| crystal | case | theory | remark | energy relative to the mean of the two neighbouring charge states (positive if this form is never stable) [eV] |
|---|---|---|---|---|
| amorphous InGaO_x (In/Ga = 1/2) | O vacancy (charge +1; the missing O was bonded to 1 In and 2 Ga; nearest metals Ga at 2.0 Å, In at 2.0 Å, Ga at 2.5 Å, Ga at 3.0 Å and Ga at 3.4 Å) | HSE | not checked against measurements; a learned potential made the glass | 1.01 |
| amorphous Ga-Zn oxide (Ga:Zn = 1:1) | O vacancy holding one H (charge 0; as H on metal; the missing O was bonded to 2 Ga and 1 Zn; nearest metals Ga at 1.7 Å, Ga at 1.9 Å, Zn at 2.3 Å, Zn at 3.0 Å and Zn at 3.3 Å) | HSE | not checked against measurements; a learned potential made the glass; it may ionize in a larger cell | 0.73 |